GGA-PBEsol run on otherwise H-covered Si(110), band of the antisymmetric deformation of SiH3 bonded to Si (2 modes per cell) at the reacting site after the step SiH4(g) → SiH3* + H* (at two bonded surface atoms (bare Si and bare Si)), 1.3 nm² cell (remark: not checked against measurements; the product may have lower forms; rough, from few k-points) finished: IR intensity per cell summed over both in-plane directions = 150 km/mol
GGA-PBEsol run on amorphous SiO₂ surface model (OH coverage = 4.1 nm⁻²), band of the C-C stretch of CH3 bonded to C (mixed with the wag of CH2 bonded to C and Si; one mode per cell) at the reacting site after the step O-H* + Si(nPr)Cl3 → O-Si(nPr)Cl2* + HCl, lateral cell size 1.5 nm² (remark: not checked against measurements; one small patch, and a learned potential made the glass; the product may have lower forms; rough, from few k-points) finished: IR intensity per cell summed over both in-plane directions = 8.8 km/mol
GGA-PBEsol run on β-Si3N4(0001) with 6.0 NH2 and 6.0 NH per nm², band of the bend of NH bonded to two Si (the 2nd highest in wavenumber of 4 such; one mode per cell) at the reacting site after the step N-H* + Si(nPr)Cl3 → N-Si(nPr)Cl2* + HCl, 1.5 nm² cell (remark: not checked against measurements; the product may have lower forms; rough, from few k-points) finished: IR intensity per cell summed over both in-plane directions = 180 km/mol